Calculated properties

r2SCAN+rVV10 shifted to the HSE06 gap run on Ag5Br6Na in #12 finished: refractive index extrapolated to infinite wavelength = 2.14, ε_∞ = 4.58, optical constant n at 589 nm = 2.22, Δn(λ → ∞) = 0.003, optical birefringence at 589 nm = 0.004, direct absorption onset at α = 1 μm⁻¹ = 3.92 eV
r²SCAN run on Ag5CuF6 in #2 finished: silver 4d occupation number per atom = 9.9, centre of gravity of the occupied Ag 4d states with respect to the Fermi energy = -2.97 eV, copper 3d occupation number per atom = 9.2, centre of gravity of the occupied Cu 3d states with respect to the Fermi energy = -2.95 eV, fluorine 2p occupation number per atom = 5.7, centre of gravity of the occupied F 2p states with respect to the Fermi energy = -5.25 eV
r2SCAN+rVV10 run on Cs9GaO4 in I4/mcm finished: oxygen 2p occupation number per atom = 5.3, centre of gravity of the occupied O 2p states with respect to the Fermi energy = -2.99 eV
r2SCAN+rVV10 shifted to the HSE06 gap run on Al2AsSe4 in #126 finished: calculated absorption onset relative to the band gap = 0.16 eV, direct absorption onset at α = 10 μm⁻¹ = 2.71 eV, optical absorption coefficient for vertical transitions at a wavelength of 589 nm = 0.00 per μm, ideal solar cell efficiency for a 0.5 μm thick absorber with direct absorption only = 10.9 %
r²SCAN run on K3O6Sc2Tm in #12 finished: m*_DOS (electrons) = 1.6 mₑ, CB effective density of states at 300 K = 4.9e+19 cm⁻³, energy separation to the next conduction band = 0.65 eV, hole effective mass m_p* = 1.8 mₑ, m_h* (DOS) = 3.6 mₑ, valence-band effective DOS at 300 K = 1.7e+20 cm⁻³
r²SCAN run on Cu2HfSc in #225 finished: absorptive part of the interband relative permittivity at 3 eV = 9.8, absorptive part of the interband relative permittivity at 5 eV = 7.8
r2SCAN+rVV10 run on BiSb2Sc3 in #71 finished: antimony 5s occupation number per atom = 1.6, centre of gravity of the occupied Sb 5s states with respect to the Fermi energy = -9.44 eV, antimony 5p occupation number per atom = 4.0, centre of gravity of the occupied Sb 5p states with respect to the Fermi energy = -2.59 eV
r2SCAN+U+rVV10 run on I4KLiMn in #82 finished: electron mass m* in the basal (ab) plane = 1.7 mₑ, m_e* along c = 3.4 mₑ